{"formula": "[Zn(NCS)(H₂O)₅]⁺(aq)", "case": "octahedral, singlet, ligand bound by 1 N; ligand, in any protonation state: thiocyanate", "xc": "B3LYP-D4/C-PCM with 12 explicit outer waters", "avg. d(Zn–N_ligand) [Å]": 2.072, "average zinc–water bond length [Å]": 2.159, "number of H-bonds donated by the solute to the outer waters": 9, "number of hydrogen bonds accepted from outer-sphere water molecules": 5}